Calculated properties

MoP (molybdenum phosphide) in P-6m2, hexagonal, free-standing (10-10) slab, 1.12 nm thick,, non-symmetric slab, 8 layers of atoms, phosphorus-terminated upper face decorated with ordered hydrogen adatoms at an areal density of 9.7 nm⁻²
functional: r2SCAN meta-GGA
relaxed interlayer spacing (layers 1 and 2 from the top): 1.096 Å
relaxed interlayer spacing (layers 2 and 3 from the top): 1.827 Å
relaxed interlayer spacing (layers 3 and 4 from the top): 0.911 Å

TiSi2 in Fddd, free-standing 1.07 nm thick (001) film, with a the shortest axis and c the longest, 5 atomic layers, with 5.1 N atoms/nm² adsorbed in an ordered layer on the top face
functional: r2SCAN meta-GGA
relaxed interlayer spacing (layers 1 and 2 from the top): 2.155 Å
relaxed interlayer spacing (layers 2 and 3 from the top): 2.129 Å
relaxed interlayer spacing (layers 3 and 4 from the top): 2.142 Å